Simulation summary

DFT-r2SCAN gives HfPdIn5 (P4/mmm) a heat of formation of -0.3 eV per atom.

DFT-r2SCAN predicts that V6GaSi (Amm2) has a heat of formation of -0.3 eV per atom.

r2SCAN+rVV10 predicts that C28H46Mn (P-1) has a heat of formation of -0.1 eV per atom.

DFT-r2SCAN predicts that AuGeAs (C2) has a heat of formation of -0.1 eV per atom.

DFT-r2SCAN gives SrPdCuSi2 (I-4m2) a heat of formation of -0.6 eV per atom.

r2SCAN+U gives Co2Na2O6Te (C2/m) a heat of formation of -1.6 eV per atom.

DFT-r2SCAN gives Cr4Cu2MgS8 (R-3m) a heat of formation of -1.0 eV per atom.

DFT-r2SCAN predicts that Sc2NiGa5 (I4/mmm) has a heat of formation of -0.5 eV per atom.

DFT-r2SCAN predicts that Li3MnSe6Ti2 (P-1) has a heat of formation of -1.3 eV per atom.

DFT-r2SCAN gives AuBiPdRh (F-43m) a heat of formation of 0.0 eV per atom.

DFT-r2SCAN gives MgO12Rh3Y4 (P-1) a heat of formation of -2.6 eV per atom.

DFT-r2SCAN gives Au3La2Sn (Pmm2) a heat of formation of -0.9 eV per atom.

DFT-r2SCAN gives BaGaSn (P6_3/mmc) a heat of formation of -0.7 eV per atom.

DFT-r2SCAN predicts that AlAuCu2S4 (I-42m) has a heat of formation of -0.5 eV per atom.

r2SCAN+rVV10 predicts that strontium triarsenide (C2/m) has a heat of formation of -0.7 eV per atom.

DFT-r2SCAN predicts that In4NSr9 (I4/m) has a heat of formation of -0.5 eV per atom.

DFT-r2SCAN gives Ag3SbS4 (I-42m) a heat of formation of -0.2 eV per atom.

DFT-r2SCAN predicts that AlLa (Pbcm) has a heat of formation of -0.5 eV per atom.

r2SCAN+rVV10 predicts that AsCs2Sn (Pbcm) has a heat of formation of -0.6 eV per atom.

DFT-r2SCAN gives AlSb2Zr6 (P-62m) a heat of formation of -0.7 eV per atom.

DFT-r2SCAN predicts that MnFe5 (Cm) has a heat of formation of 0.1 eV per atom.

As measured, AlPO4 (hexagonal, P3121) has a formation enthalpy of -1734 kJ/mol, or -2.995 eV/atom (298.15 K). DFT-r2SCAN predicts that AlPO4 (Cmcm) has a heat of formation of -2.8 eV per atom.

DFT-r2SCAN predicts that Ba3NiZn2 (Pnma) has a heat of formation of -0.1 eV per atom.

r2SCAN+rVV10 predicts that Cs2CuI6Y (C2/m) has a heat of formation of -1.4 eV per atom.

r2SCAN+U gives MnGaAm2O6 (P21/c) a heat of formation of -2.7 eV per atom.

DFT-r2SCAN gives Al2Sr8Zn (C2/m) a heat of formation of -0.1 eV per atom.

DFT-r2SCAN gives Ti5C4O (C2/m) a heat of formation of -1.4 eV per atom.

DFT-r2SCAN predicts that Ca3MoN4 (Pmn2_1) has a heat of formation of -1.2 eV per atom.

DFT-r2SCAN predicts that Sc2Co3Ga5 (Ibam) has a heat of formation of -0.4 eV per atom.

DFT-r2SCAN predicts that CaCu4Si3 (P4/mmm) has a heat of formation of -0.3 eV per atom.

r2SCAN+rVV10 gives AsLa7P5 (Cmcm) a heat of formation of -1.7 eV per atom.

DFT-r2SCAN gives FeIr6Rh3 (P2_1/m) a heat of formation of 0.0 eV per atom.